Compound, Space group, System, Theory, Remark, Surface energy γ [J/m2]
(110) Pb2CdSeTe2 surface, C2/m, d_slab = 12.5 Å, WC, doubtful: it includes the strain energy of another functional's geometry, 0.32
RhBiSe, P213, "(001) surface, 12.6 Å film", r²SCAN, -, 0.84
(100) Hf2Al surface, I4/mcm, d_slab = 16.9 Å, BLYP, doubtful: it includes the strain energy of another functional's geometry, 1.66
(100) ScCoFeGe2 surface, I-4m2, d_slab = 3.9 Å, LDA, doubtful: it includes the strain energy of another functional's geometry, 1.91
SrMgPdGe2, I-4m2, "(100) surface, 4.3 Å film", PBEsol, -, 0.94
(001) dilead trioxide surface, P21/c, d_slab = 14.4 Å, HSE06, -, 0.62
Sc4PdIn3, P4/mmm, "(110) surface, 11.6 Å film", HSE06, doubtful: it includes the strain energy of another functional's geometry, 1.09
(001) lead(II) selenate surface, P21/c, d_slab = 7.0 Å, rev-vdW-DF2, doubtful: it includes the strain energy of another functional's geometry, 0.38
(100) Mg5S4Se surface, I4/mmm, d_slab = 5.6 Å, PET-OMat-S (machine-learned potential), -, 0.96
MoRuAl4, Cmmm, "(010) surface, 16.9 Å film", PET-OMAD-S (machine-learned potential), -, 1.29
(001) RhNi4Cu4 surface, I4/mmm, d_slab = 3.5 Å, PET-OMat-S (machine-learned potential), -, 2.00
(010) RuSbAs surface, P21/c, d_slab = 12.8 Å, MACE-MPA-0 (machine-learned potential), -, 1.05